Calculated properties

the intermediate in the aqueous cleavage of the Ge-Ge bond of GeH2-Ge on an edge of a ten-atom cage cut from germanium and capped with H, as on a (100) face (a cluster model of germanium) by HF2⁻, 3 further explicit waters, etchant at 1 mol/L, direct path with no adduct; at this point: with the bond broken and a new group on the center by ωB97M-V/SMD//B3LYP-D4 => Wiberg bond index (WBI) for the Ge-Ge bond to the departing group 0.08, IAO partial charge of the central Ge 0.67 e, IAO partial charge of the leaving germanium atom -0.31 e, new-bond Ge–F Wiberg index 0.48
third intermediate in the aqueous cleavage of the Ge-Ge bond of Ge(OH)-Ge at a corner of a ten-atom cage cut from germanium and capped with H, as on a (111) face (a cluster model of germanium) by HF2⁻, 3 further explicit waters, etchant at 1 mol/L, associative path; at this point: with the bond broken and a new group on the center by ωB97M-V/SMD//B3LYP-D4 => Wiberg bond index (WBI) for the Ge-Ge bond to the departing group 0.06, IAO partial charge of the central Ge 0.89 e, IAO partial charge of the leaving germanium atom -0.30 e, new-bond Ge–F Wiberg index 0.55
transition state in the aqueous oxidation of the Ge-Ge bond of Ge(GeH3)3-GeH3 (a cluster model of germanium) by H2O2 with F⁻, 3 further explicit waters, etchant at 1 mol/L, its parts already together, one-step oxidation; at this point: 2 Ge-O bonds form, Ge-Ge breaks, O-O breaks and H transfer by ωB97M-V/SMD//B3LYP-D4 => Wiberg bond index (WBI) for the Ge-Ge bond to the departing group 0.77, IAO partial charge of the central Ge -0.05 e, IAO partial charge of the leaving germanium atom 0.42 e, Ge-O WBO (bond being formed) 0.18
transition state in the aqueous oxidation of the Ge-Ge bond of GeH(GeH3)2-GeH3 (a cluster model of germanium) by H2O2 with NH3, 3 further explicit waters, etchant at 1 mol/L, its parts already together, one-step oxidation; at this point: 2 Ge-O bonds form, Ge-Ge breaks and O-O breaks by ωB97M-V/SMD//B3LYP-D4 => Wiberg bond index (WBI) for the Ge-Ge bond to the departing group 0.72, IAO partial charge of the central Ge 0.12 e, IAO partial charge of the leaving germanium atom 0.40 e, Ge-O WBO (bond being formed) 0.25